[MACE-MPA-0 (machine-learned potential)] LiRu2B2 [P4/mbm]: volume = 9 Å³/atom
[r2SCAN meta-GGA] ZrTa2Mo6 [P-31m]: density = 11.40 g/cm³, mean distance to the nearest neighbour = 2.711 Å, lattice constant a = 7.808 Å, lattice constant c = 2.838 Å, mean distance from the Zr site to its 14 nearest neighbours = 2.997 Å
[SevenNet-0 (machine-learned potential)] stannite-type CuMn2InSe4 [I-42m], biaxially strained by -0.75% in the (001) plane: energy relative to the unstrained cell = 0.328 meV/atom, mean in-plane stress, positive in tension = -0.274 GPa
[B1WC] ScGaAlN3 [Imm2], -1% biaxial strain in the (001) plane: calculated smallest direct gap = 3.108 eV
[DFT-LDA] BaAgZn2Ga [Imm2] (remark: without LO-TO splitting): highest zone-center phonon = 197 cm-1
[DFT-LDA] ZrCuAg2 [I4/mmm]: density of states within about 0.2 eV of the Fermi level = 0.648 states/eV per atom, mean Fermi velocity = 3.690 10⁵ m/s
[r2SCAN meta-GGA] Rb2LaYTe4 [P2/m]: calculated band gap = 1.8 eV
[MACE-MPA-0 (machine-learned potential)] K3Ag3P2 [R-3m]: bulk modulus = 24 GPa
[MACE-MPA-0 (machine-learned potential)] ZnInGaTe4 [I-4]: volume = 33 Å³/atom
[HSE06 hybrid DFT] KRb2Ag3Sb2 [R-3m] (remark: doubtful: it includes the strain energy of another functional's geometry): energy of mixing from K3Ag3Sb2 and Rb3Ag3Sb2 in the R-3m structure = 16.07 meV/atom
[SevenNet-0 (machine-learned potential)] HfZrMoPt [P4mm]: formation energy = -0.7 eV/atom
[PET-OMat-S (machine-learned potential)] YScAu2Ge2 [P3m1], biaxially strained by +0.8% in the (0001) plane: energy relative to the unstrained cell = 1.639 meV/atom, mean in-plane stress, positive in tension = 1.612 GPa
[PET-MAD-S 1.6 (machine-learned potential)] BaZnGa2Al [I-4m2], -1% uniaxial strain along [001]: volume = 22 Å³/atom
[r2SCAN meta-GGA] Mg3Hf2ZrIr3In3 [Imm2]: formation energy = -0.5 eV/atom
[HISS+SOC] PdSe2Br2Cl4 [P-1]: calculated band gap = 3.1 eV
[rev-vdW-DF2] Ag3TiF7 [R3m] (remark: doubtful): hole mass (harmonic mean over directions) = 3.332 m_e